{"compound": "Ge3Ni6Si3Zr", "space_group": "P-6m2", "method": "PET-OMat-S (machine-learned potential)", "atomic volume [Å³/atom]": 13.0}
{"compound": "Al2Ga2LuO12Sc3", "space_group": "R3", "system": "-1.2% uniaxial strain along [0001]", "method": "SevenNet-0 (machine-learned potential)", "atomic volume [Å³/atom]": 10.6}
{"compound": "Co3MoRu3W", "space_group": "Pm", "method": "GGA-PBE", "atomic volume [Å³/atom]": 13.0}
{"compound": "ordered Cd0.5Mg0.5Te", "space_group": "P3m1", "system": "at 1.5 GPa", "method": "PET-OMat-S (machine-learned potential)", "atomic volume [Å³/atom]": 34.1}